Simulation summary

## Ca-Pd-Ga compound CaPd<sub>2</sub>Ga<sub>2</sub> (space group No. 70)
r2SCAN results
calculated bandgap: 0.00 eV

## mercury molybdenum oxide (HgMoO<sub>4</sub>) (space group No. 15)
r2SCAN results
bulk modulus B<sub>0</sub>: 72 GPa